- Fe3Ga4 (space group C2/m), at 300 K: r2SCAN (remark: metallic, and in good metals electrons carry most of the heat; the lattice part leaves out scattering by electrons, so may be too high) κ_L along a in a single 100 nm grain 1.8 W/m-K, κ_L ∥ b (within one 100 nm grain) 1.6 W/m-K, c-axis lattice thermal conductivity of a single 100 nm grain 1.9 W/m-K
- orthorhombic BaMn2O3 (space group Immm, no. 71), T = 600 K: r²SCAN+U κ_L along a in a single 100 nm grain 1.9 W/m-K, κ_L ∥ b (within one 100 nm grain) 2.4 W/m-K, c-axis lattice thermal conductivity of a single 100 nm grain 1.8 W/m-K
- AuScO2 (space group R-3m), at 600 K: r2SCAN κ_L along a in a single 100 nm grain 5.6 W/m-K, κ_L ∥ b (within one 100 nm grain) 5.6 W/m-K, c-axis lattice thermal conductivity of a single 100 nm grain 6.4 W/m-K
- orthorhombic FeSeS (space group Pmn21, no. 31), T = 300 K: r2SCAN κ_L along a in a single 100 nm grain 20 W/m-K, κ_L ∥ b (within one 100 nm grain) 13 W/m-K, c-axis lattice thermal conductivity of a single 100 nm grain 14 W/m-K